First-principles data

- LaAgCuGa3 in P-6m2: DFT (LDA) DOS near E_F (about ±0.2 eV) 0.323 states/eV per atom
- zirconium dialuminide in No. 191, -4.5% uniaxial strain along [1-100]: DFT-r2SCAN mean strain normal to the load axis 1.237 %
- cinnabar-type mercury(II) selenide, on the lattice of CdSe: DFT-HSE06 computed energy gap 1.34 eV [measured: unstrained HgSe (F-43m): band gap 0.0 eV (zero-gap material)]
- La2AlTe in No. 63: BEEF-vdW E_form -0.96 eV atom⁻¹
- TiAl2 in No. 63: DFT-HSE06 DOS near E_F (about ±0.2 eV) 0.498 states/eV per atom
- NaLi3Cu4S4 in No. 12: DFT-r2SCAN CBM effective mass 0.20 m0
- Na2CdHfSe2Te2 in No. 42: DFT-r2SCAN atomic volume 34.4 Å^3/atom
- Al2CS in No. 115: PET-OMat-S (machine-learned potential) elastic constant C44 78.72 GPa, polycrystalline Poisson's ratio ν (Hill average) 0.250, longitudinal sound velocity v_l (polycrystalline) 8.741 km s⁻¹, isotropic aggregate V_S 5.047 km s⁻¹, θ_D from elastic constants 669.5 K
- ScZrTi2As2 in I4mm: TM E_form -1.10 eV atom⁻¹
- V3Zn in No. 123: DFT-HSE06 frequency of the lowest Γ-point optical mode (negative values denote imaginary frequencies) 156.9 cm^-1
- Zr3CuAl3Ge2 in No. 189: optB88-vdW computed energy gap 0.00 eV
- Hg7S2Se2Te3 in No. 12: MACE-MPA-0 (machine-learned potential) atomic volume 26.3 Å^3/atom